Within LAK, FeCoPtNi (space group Pmmm, #47) is found to have an average DOS within approximately ±0.4 eV of the Fermi level of 0.461 states/eV per atom, a spin polarization around the Fermi energy of -48.92 % and a max. atomic spin moment m<sub>s</sub> of 3.306 μ_B.